DFT results

## otherwise H-terminated Si(110), band of the Ge-H stretch of GeH2 bonded to Ge and Si (2 modes per cell) at the reacting site after the step Ge2H6(g) → Ge2H5* + H* (at two bonded surface atoms (bare Si and bare Si)), 1.3 nm² surface cell
r²SCAN+rVV10 results
remark: the product may have lower forms
lowest harmonic normal-mode frequency within the band: 2102 cm^-1
ω_harm (highest mode of the band): 2134 cm^-1

## OH-terminated α-cristobalite SiO₂(101) with 4.9 single Si-OH groups per nm², band of the torsion of CH3 bonded to N (mixed with the skeletal bend at Hf bonded to three N and two O; rock of CH3 bonded to N; 2 modes per cell) at the reacting site after the step B-O-H* + Hf(NMe2)4 → B-O-Hf(NMe2)3* + HNMe2 (earlier: BCl3 binds at O-H and loses Cl as HCl, then H2O replaces the grafted group's Cl with OH, releasing HCl (twice)), 1.6 nm² surface cell
r²SCAN+rVV10 results
remark: such values missed their lab check in r2SCAN+rVV10; the product may have lower forms; less sure, as it couples to atoms that were held
lowest harmonic normal-mode frequency within the band: 329 cm^-1
ω_harm (highest mode of the band): 339 cm^-1